DFT results

HfKPS₅ (C2/m, #12); r²SCAN; E_g (r2SCAN, no SOC): 2.33 eV
C₁₂H₁₀O₄ (P-1, #2); r²SCAN; E_g (r2SCAN, no SOC): 2.39 eV
NH₄CaBr₃ (P2₁, #4); r²SCAN; E_g (r2SCAN, no SOC): 5.12 eV
C₁₂H₈Cl₂N₂O₂Os (Pc, #7); r²SCAN; E_g (r2SCAN, no SOC): 2.16 eV
CaSrS₂ (R-3m, #166); r²SCAN; E_g (r2SCAN, no SOC): 2.81 eV
ZnCdO₂ (P3m1, #156); r²SCAN; E_g (r2SCAN, no SOC): 0.28 eV
La2ZnPdO6 (P21/c); r²SCAN; E_g (r2SCAN, no SOC): 1.69 eV
K2AuI (P21/m); r²SCAN; E_g (r2SCAN, no SOC): 1.47 eV
K2TeO3 (P-3); r²SCAN; E_g (r2SCAN, no SOC): 3.91 eV
C₁₅H₁₄BrN₂O₃V (Pc, #7); r²SCAN; E_g (r2SCAN, no SOC): 2.60 eV
Ba₆AsN₂Br₃ (C2/m, #12); r²SCAN; E_g (r2SCAN, no SOC): 1.46 eV
PdFrIO₆ (P312, #149); r²SCAN; E_g (r2SCAN, no SOC): 2.01 eV
K₃P (potassium phosphide) (P6₃/mmc, #194); r²SCAN; E_g (r2SCAN, no SOC): 0.64 eV
TlK₂AsF₆ (P1, #1); r²SCAN; E_g (r2SCAN, no SOC): 4.46 eV
CuLu₂KS₄ (Cmcm, #63); r²SCAN; E_g (r2SCAN, no SOC): 1.27 eV
AuLaSe₂ (Pbcm, #57); r²SCAN; E_g (r2SCAN, no SOC): 1.37 eV
CaCN₂ (calcium cyanamide) (Pnma, #62); r²SCAN; E_g (r2SCAN, no SOC): 4.57 eV
CdMg₄S₅ (I-4m2, #119); r²SCAN; E_g (r2SCAN, no SOC): 3.25 eV
Sc₂PbS₄ (Pnma, #62); r²SCAN; E_g (r2SCAN, no SOC): 1.91 eV
PdTl₂Cl₄ (P4/mmm, #123); r²SCAN; E_g (r2SCAN, no SOC): 0.96 eV
KSbCl6 (C2/c); r²SCAN; E_g (r2SCAN, no SOC): 2.40 eV
K₂La₂O₇B₂ (P2₁/c, #14); r²SCAN; E_g (r2SCAN, no SOC): 4.78 eV
ZrRb₂Si₂O₇ (P2₁/m, #11); r²SCAN; E_g (r2SCAN, no SOC): 5.15 eV
C₁₂H₂₀N₆O₂ (P-1, #2); r²SCAN; E_g (r2SCAN, no SOC): 4.60 eV
BaB₂S₄ (R-3, #148); r²SCAN; E_g (r2SCAN, no SOC): 3.20 eV
LiBrF₆ (C2/m, #12); r²SCAN; E_g (r2SCAN, no SOC): 3.82 eV
Pb₃P₆O₆N₈ (P-3, #147); r²SCAN; E_g (r2SCAN, no SOC): 3.24 eV
K2H(BH4) (Imm2); r²SCAN; E_g (r2SCAN, no SOC): 4.28 eV
Ga₃Ca₃SbSi₂O₁₄ (P321, #150); r²SCAN; E_g (r2SCAN, no SOC): 4.42 eV
Hg₂BaRb₂S₄ (C2/m, #12); r²SCAN; E_g (r2SCAN, no SOC): 1.48 eV
C6H7NO2 (P-1); r²SCAN; E_g (r2SCAN, no SOC): 3.99 eV
C₁₃H₁₃F₃O₃S (Cc, #9); r²SCAN; E_g (r2SCAN, no SOC): 4.05 eV